Computed values

[r2SCAN+rVV10] Ba(SeCN)2 (C2/c): formation enthalpy = -0.5 eV atom⁻¹
[PET-MAD scaled to r2SCAN, in a cluster expansion on structures that the potential relaxed and DFT didn't] LiLaSnSi (Cmcm), pair: Si Sn: critical temperature for disordering from a machine-learned interatomic potential's cluster expansion, scaled to density functional theory = 1498 K, antisite fraction at 1000 K (MLIP cluster expansion scaled to DFT) = 8.3 %, DFT-scaled ordering energy (ML potential cluster expansion) = 43 meV atom⁻¹